DFT results

Compound  Symmetry  Method  Result  experiment
C2H4O2Se2  P21  r²SCAN+D3  calculated least direct gap 2.71 eV  -
ZnCrF$_5$  No. 15  hybrid DFT (HSE06)  calculated least direct gap 5.32 eV  -
chalcopyrite LiInTe2  I-42d  hybrid DFT (HSE06)  calculated least direct gap 2.28 eV; density 4.68 g/cm³; energy above competing phases -62 meV/atom  band gap = 1.46 eV (chalcopyrite), density = 4.87 g/cm³ (tetragonal)
LuScN$_2$  No. 166  hybrid DFT (HSE06)  calculated least direct gap 1.73 eV  -